DFT results

Task: estimate the LMBJ result for orthorhombic Mg2ZnSe2Te (Cmc21).
Answer: conduction-band effective mass 0.23 m₀

Q: What does mTASK give for tetragonal W3MoO12 (I4mm) (pressurized to 6 GPa) (remark: doubtful)?
A: The conduction-band effective mass is 0.27 m₀.

Task: estimate the r²SCAN result for NaIn2I3 (Immm).
Answer: conduction-band effective mass 0.40 m₀

Task: estimate the rev-vdW-DF2 result for NbF5 (P4/n) (at 1.5 GPa).
Answer: conduction-band effective mass 2.89 m₀